First-principles data

Q: What does DFT (r2SCAN) give for the (010) surface of Fe5CoGe6 [P2/m]?
A: The surface energy σ is 1.14 J/m^2.

Q: What does r2SCAN+rVV10 give for CuSnF6 [P-1, No. 2]?
A: The shear modulus G is 25 GPa and the modulus of elasticity is 61 GPa.

Q: What does hybrid DFT (HSE06) give for Ga2Al4O9 [P-3c1]?
A: The total magnetic moment per atom is 0.00 μB per atom.

Q: What does a fit to the RPA's screening (on r2SCAN's bands) give for tetragonal ZrOS [P4/nmm, No. 129]?
A: The inverse screening length μ is 1.45 Å⁻¹.

Task: estimate the r2SCAN+rVV10 result for rock-salt PbSe [Fm-3m, No. 225] (spin-restricted).
Answer: formation enthalpy -0.67 eV per atom
Measurements on PbSe (Fm-3m) find a formation enthalpy of -102.9 kJ/mol, or -0.5332 eV/atom (298 K).

Q: What does r2SCAN+rVV10 give for a (10-14)-oriented KBiS2 surface [R-3m, No. 166]?
A: The surface energy σ is 0.35 J/m^2.

Q: What does hybrid DFT (HSE06) give for PrAgAsP [P21/m, No. 11] (remark: 4f levels left out)?
A: The theoretical band gap is 0.00 eV.

Task: estimate the DFT (r2SCAN) result for the (221) surface of LiWRu2 [Fm-3m].
Answer: electron work function 3.93 eV